We ran PBE on In4Sb3As (P-43m) and found that its density is 5.374 g/cc, its average nearest-neighbor distance ⟨dNN⟩ is 2.779 angstrom, its unit-cell parameter a is 6.526 angstrom and its mean bond length between the Sb site and its 4 nearest neighbours is 2.859 angstrom. We ran LDA on CuRh2P2I2 (F-43m, No. 216) and found that its calculated Eg is 0.00 eV.